Simulation summary

When a Nb-for-Hf substitution neighboring N at an interstitial site (Nb(Hf)–N(i)) in monoclinic hafnium oxide (charge -1, spin 1/2, about C1 symmetry, nucleus: Hf with 7 O at 2.05 to 2.24 Å, 4.09 Å from the atom with the most spin) is calculated with hybrid DFT (HSE06) (remark: this charge is never the stable one), the Voronoi spin population of the atom is 0.003 electrons and the d-orbital spin population in the atom's PAW sphere is 0.003 electrons.